DFT results

| Compound | System | Theory | Result |
|---|---|---|---|
| pyrochlore Mn₂In₂O₇ | spins alternating (001) planes | LDA+U | largest local magnetic moment (spin contribution) 2.961 μB; E − E_FM (FM-initialized reference) 39.63 meV per Mn atom |
| ZrSe2 | sheet | optB88-vdW | IP 5.85 eV |